First-principles data

Within one-shot HSE06 on r2SCAN+rVV10 orbitals and geometries, a polar o-phase (Pca21) HfO2 (100) film with 6 layers of metal ions and vacuum on both sides (polar axis [001], 1 added O (peroxo) per side per 25 Å² cell) (remark: not checked against measurements; the k-mesh can miss a band edge) is found to have an EA (bulk band edge, mean of both faces) of 2.33 eV.
Within r2SCAN+rVV10, a vacuum-separated ZrO2 (201) slab containing 5 cation planes and constructed from the antipolar orthorhombic structure (space group Pbca) (clean slab, indexed to a 10.1 × 5.3 × 5.1 Å bulk cell) (remark: not checked against measurements; it may have no barrier to the lower form; only metastable; the k-mesh can miss a band edge) is found to have a bulk-referenced EA on the higher-vacuum-level side of the slab of 2.62 eV and an E_vac − E_CBM(bulk) at the face with the lower vacuum level of 2.33 eV.
a free-standing (100) slab of monoclinic (P21/c) Hf0.5Zr0.5O2 with 6 cation layers (alternating Hf and Zr planes, 2×1 supercell, clean surfaces) was studied in r2SCAN+rVV10 (remark: not checked against measurements; the k-mesh can miss a band edge), where its EA (bulk band edge, mean of both faces) equals 3.56 eV.